{"compound": "single-layer HfOF2 with the NbOI2-type structure", "system": "geometry optimization started from a polar phase", "method": "r²SCAN", "remark": "not checked against measurements; it has no polar well", "lattice constant along the metal-oxygen chain axis [Å]": 3.933, "lattice constant along the halogen-bridged axis [Å]": 6.642, "thickness between its outer atomic planes [Å]": 2.56, "metal dimerization (long minus short metal-metal distance across the halogen bridges) [Å]": 0.000}
{"compound": "single-layer TiOCl2 with the NbOI2-type structure", "system": "geometry optimization started from a polar phase", "method": "GGA-PBEsol", "remark": "not checked against measurements", "lattice constant along the metal-oxygen chain axis [Å]": 3.751, "lattice constant along the halogen-bridged axis [Å]": 6.904, "thickness between its outer atomic planes [Å]": 3.34, "metal dimerization (long minus short metal-metal distance across the halogen bridges) [Å]": 0.000, "in-plane 2D polarization [pC/m]": 216, "effective charge of a metal atom over its polar displacement [e]": 9.4}